[DFT (LDA)] Hf2LaNaO6 (#225): calculated smallest valence-to-conduction band gap at the same k-point = 2.844 eV
[DFT (LDA)] Mg6SeTe5 (#65), biaxially strained by +2.4% in the (001) plane, cell otherwise fixed: energy difference ΔE with respect to the unstrained lattice = 10.54 meV atom⁻¹, mean in-plane normal stress in the tension-positive convention = 2.637 GPa
[DFT-PBEsol] BaCNa4S (#187): crystal density = 2.589 g/cm^3, average distance from each atom to its closest neighbor = 2.731 Å, lattice constant a = 4.914 Å, c = 8.382 Å, mean distance d_avg of the 3 nearest atoms from the Ba site = 2.837 Å
[PBE+rVV10L] P4Ta3Ti (#221): near-Fermi-level density of states (DOS, window half-width ≈ 0.2 eV) = 0.714 states/eV per atom